Task: estimate the r²SCAN result for the gadolinium titanate pyrochlore(110) surface (terminated by half a layer of GdTi, with 2 O beneath).
Answer: energy of occupied surface states above the valence band maximum 0.21 eV and isotropic part of the surface stress tensor (positive for tension) 1.2 N/m